Q: What does PET-OMAD-S (machine-learned potential) give for PtAg3 (Pm-3m) ((111) plane strained biaxially by +2%)?
A: The mean atomic volume is 16.4 Å3/atom.

Q: What does r2SCAN give for Sc3RuRh2Ga3 (P-62m)?
A: The mean atomic volume is 16.4 Å3/atom.

Task: estimate the PET-MAD-S 1.6 (machine-learned potential) result for Ru2SiP (P4/mmm).
Answer: ΔHf -0.42 eV atom⁻¹

Task: estimate the HSE06 result for HfTi4VN6 (P4/mmm).
Answer: calculated energy band gap 0.00 eV

Q: What does PET-OMat-S (machine-learned potential) give for K2MnI5Br (I4mm) (fixed Rb2MnI5Br cell)?
A: The lowest optical phonon frequency at Γ (imaginary shown as negative) is -28.40 1/cm.

Q: What does PBEsol give for HfSeH2 (R3m) (remark: doubtful: the gap is so narrow that the bands may be inverted)?
A: The hole conductivity effective mass (directional harmonic mean) is 0.053 mₑ.

Task: estimate the HSE06 result for MgSnPbAs2 (Cm).
Answer: calculated energy band gap 0.00 eV

Q: What does PBEsol give for BaMgAg2Al2 (P-3m1)?
A: The density of states within about 0.2 eV of the Fermi energy is 0.500 states/eV per atom.

Task: estimate the PBEsol result for SrB2C2 (I4/mcm).
Answer: B0 134 GPa

Task: estimate the rev-vdW-DF2 result for Rb2Pd3Se4 (Fmmm).
Answer: hole conductivity effective mass (directional harmonic mean) 0.826 mₑ

Q: What does r2SCAN give for BeZn3S3Te (P3m1)?
A: The calculated energy band gap is 0.90 eV.

Q: What does PET-OMat-S (machine-learned potential) give for BeZnGe2As4 (I-4)?
A: The speed of sound (shear waves, polycrystal) is 2.931 km s⁻¹ and the θD^el is 345.3 K.